{"compound": "Co₃V₂Si₄", "space_group": "#164", "system": "neutral Co vacancy (next to 8 Si), relative to the pure elements, supercell of 36 atoms", "method": "PET-OMat-S (machine-learned potential)", "E_f [eV]": 2.49}
{"compound": "W2As3", "space_group": "C2/m", "system": "neutral W vacancy (6-fold site), 30-atom cell, As-rich", "method": "DFT (r2SCAN)", "remark": "doubtful: it includes the strain energy of another functional's geometry", "E_f [eV]": 1.42}